Compound & Case & Method & Remark & Lowest-formation-energy charge state across the whole amorphous Si3N4 band gap [e] \\
\hline
N dangling bond (backed by two Si) with added H near the interface of SiO2 on Si3N4 & 5.1 Å into the amorphous Si3N4 from interface 1 & DFT (r2SCAN) & one site in one model; shallow levels aren't counted; a lower structure may be missing & 0.00 \\